{"compound": "hexagonal InSe", "space_group": "P63/mmc", "system": "initialized in the wurtzite phase", "method": "rVV10", "elastic constant C44 [GPa]": 16.15, "energy per atom referenced to the P63/mmc structure [meV/atom]": 139.9}
{"compound": "tetragonal Ti3Mo4", "space_group": "I4/mmm", "system": "(001) plane strained biaxially by -1.6%", "method": "EAM (force field)", "E_strain [meV/atom]": 7.163, "average in-plane stress (tensile positive) [GPa]": -4.321}
{"compound": "orthorhombic CN", "space_group": "Pnnm", "system": "under 8 GPa pressure", "method": "DFT-PBEsol", "mean atomic volume [Å³/atom]": 6}
{"compound": "trigonal RbCrTeO6", "space_group": "P312", "system": "under 5 GPa pressure", "method": "PBEsol0", "maximum local spin moment [μ_B]": 1.140}